First-principles data

| Crystal | Space group | System | Theory | Remark | Result |
|---|---|---|---|---|---|
| reaction Al(Me-amd)(CH3)2* → Al(Me-amd)(CH3)* + CH3* on Ru(10-11) | - | Me-amd: N,N'-dimethylacetamidinate | optB88-vdW//rev-vdW-DF2 | this method puts whole depositions too far uphill | reaction energy for separately adsorbed reactants and products -0.78 eV |
| MgRuSn4 | I4/mcm, #140 | at the r2SCAN equilibrium geometry | PBEsol + Boltzmann transport with a constant relaxation time | the same calculation in r2SCAN missed its lab check on Hall coefficients for a constant mean free path; the mean Hall coefficient's sign depends on the scattering that is assumed; so anisotropic that a polycrystal's value can lie far from the mean | ordinary RH at 295 K (H ∥ a, low-field limit, negative if electron-like) 6.66 ×10⁻¹⁰ m³/C; low-field ordinary RH (295 K, H ∥ c) 9.69 ×10⁻¹⁰ m³/C; direction-averaged initial slope dρ_H/dB of the ordinary Hall resistivity at 295 K (negative if electron-like) 7.67 ×10⁻¹⁰ m³/C |
| 2×1 reconstruction of the clean Ge(001) surface | - | reaction Pb (adatom) + Ge (top layer) → Pb (top layer) + Ge (adatom) (incorporation of an adatom), cell cross-section 2.56 nm² parallel to the surface | r2SCAN+rVV10 | not checked against measurements | incorporation energy (negative if favorable) 0.20 eV |
| perovskite LaLuO3 | - | (001) film at 0% biaxial strain, space group Pnma | r2SCAN+rVV10 | not checked against measurements | effective coordination number (ECN) of lutetium 6; maximum displacement of lutetium atoms from their ideal sites 0.00 Å; maximum displacement of oxygen atoms from their ideal sites 0.73 Å |
| appearance of Br⁺ from gaseous GaClBr2 under electron impact (co-products: GaClBr + 2 e⁻) | - | - | CCSD(T)//ωB97X-D3(BJ) | not checked against measurements | thermochemical reaction threshold ΔE(0 K) 15.22 eV |
| scandium trialuminide | Pm-3m, #221 | free-standing (111) slab, 0.24 nm thick,, 1 atom thick, at 300 K, current in the [1-21] direction | RPBE on rescaled r2SCAN geometries | not checked against measurements | ballistic conductance per width G/W at -0.2 eV relative to the Fermi level 3.69 G₀/nm; ballistic conductance per width G/W at -0.1 eV relative to the Fermi level 3.09 G₀/nm; ballistic conductance per width G/W at +0.1 eV relative to the Fermi level 1.59 G₀/nm; ballistic conductance per width G/W at +0.2 eV relative to the Fermi level 1.57 G₀/nm |
| interstitial H in amorphous In-Ga-Zn oxide (In:Ga:Zn = 1:3:2) | - | 168-atom sample no. 3, Fermi level at the conduction band minimum, against ½H2 | HSE06 | a learned potential made the glass; not checked against measurements | lowest defect formation energy over all sites, charge state +1 -1.03 eV; energy of formation at the most favourable site (charge -1, only the hydride included at -1) 0.69 eV; formation energy at the energetically preferred site for a hydroxyl beside a pair of trapped electrons, net charge -1 0.09 eV |
| polar orthorhombic ZrO2 (space group 29) with cation-site Sc at 18.8% and compensating O vacancies on 4.69% of the O sublattice | - | zero stress, single Zr26Sc6O61 SQS, single domain, axis 1 ∥ long axis, axis 3 ∥ P (fluorite reference) | r2SCAN+rVV10 | not checked against measurements; a more distorted form of the stress-free polar phase is lower | piezoelectric tensor component d31 10.6 pm/V; piezoelectric tensor component d32 -6.9 pm/V; piezoelectric tensor component d15 5.8 pm/V; piezoelectric tensor component d24 31.8 pm/V |
| Ti substituting for Si at the asymmetric 82° grain boundary (-1 3 -2)/(-1 0 1) in C54 TiSi2 | - | lowest arrangement found, 2.48 antisite atoms per nm², with a the shortest axis and c the longest | LAK + Landauer transport | the same calculation in r2SCAN missed its lab check on pure metals' clean boundaries | Sharvin-corrected specific resistance 1.90 fΩ m²; mean probability of electron backscattering into the (-1 3 -2) grain for incidence from that grain 54.4 %; mean probability of electron backscattering into the (-1 0 1) grain for incidence from that grain 55.5 %; ballistic Landauer conductance per unit area 0.2888 ×10¹⁵ S/m² |
| fourth transition state in the aqueous oxidation of the Ge-Si bond of Ge(OH)3-SiH3 (a cluster model of SiGe) by peracetic acid | - | 3 further explicit waters, etchant at 1 mol/L, multistep oxidation; at this point: Ge-O forms, O-O breaks and H transfer | B3LYP-D4/C-PCM | - | d(Ge–Si) for the bond to the leaving group 3.183 Å; unsigned wavenumber of the imaginary mode 385 cm^-1; Ge···O distance for the bond being formed 2.430 Å; angle between the forming bond and the leaving-group bond 33 degrees |
| Ir3 cluster on Cu(111) | - | most stable of the structures adsorbed flat | r2SCAN+rVV10 | - | d_min(Ir-Ir) in the cluster 2.37 Å; shortest interatomic distance to Cu in the surface 2.41 Å; sum of the Bader charges of the cluster atoms -0.93 e; net spin magnetisation of the cluster by Hirshfeld partitioning 2.0 Bohr magnetons; E_adh (vs. isolated cluster at its as-adsorbed geometry, positive if bound) 8.91 eV |
| layered Ruddlesden-Popper perovskite Sr5Ti4O13 | - | stress-free, space group Ccc2, the ideal Ruddlesden-Popper cell's axes a ≤ b, single domain at 0 K and fixed strain | PBEsol | the same calculation in r2SCAN+rVV10 missed its lab check; a very soft mode makes the permittivity uncertain along one axis; functionals disagree over twofold along one direction; functionals disagree on whether it's polar; the soft mode is very sensitive to the pseudopotentials; the cell is polar, so this may be a frozen ferroelectric's response | lowest eigenvalue of ε(0) 51.2; intermediate principal static relative permittivity 780; highest principal value of the static permittivity tensor 1990 |
| La on the Al site of an amorphous Al2O3 film stacked between Mo(110) electrodes | - | distance 2.7 Å to the electrode's outermost atomic plane, interface 1, bonds to 4 O, 8.9×10¹³ cm⁻² | r2SCAN | one site in one model | Bader charge transfer from defect to electrode, in electrons gained by the electrode -0.10; shortest bond distance from the La atom, to a neighboring O 2.28 Å; qB(La), the net Bader charge 2.01 e |
| V_O defect in amorphous In-Ga-Zn oxide, In/Ga/Zn = 1/1/2 | - | sample #3, 162 atoms | HSE06 + transition-state theory with r2SCAN prefactors | a learned potential made the glass; not checked against measurements | log10 diffusion coefficient (cm²/s) of the defect with charge +2 at T = 100 °C -20.6; log10 diffusion coefficient (cm²/s) of the defect with charge +2 at T = 200 °C -16.2; log10 diffusion coefficient (cm²/s) of the defect with charge +2 at T = 300 °C -13.3; log10 diffusion coefficient (cm²/s) of the defect with charge +2 at T = 400 °C -11.4 |
| Ni(100) (FM state) with Al on one Ni site 3.4 Å deep | - | - | RPBE on rescaled rev-vdW-DF2 geometries | the same calculation in rev-vdW-DF2 missed its lab check on pure metals | E_f(Al_Ni) vs. solid Al and FM bulk Ni -1.49 eV; energy change on moving the impurity to this site from an equivalent site 5.2 Å below the surface 0.03 eV |
| gas-phase dissociation SiCl2(OSiMe3)⁺ → SiCl(OSiMe3)⁺ + Cl | - | - | ωB97M-V//ωB97X-D3(BJ) | not checked against measurements | 0 K dissociation energy 4.56 eV |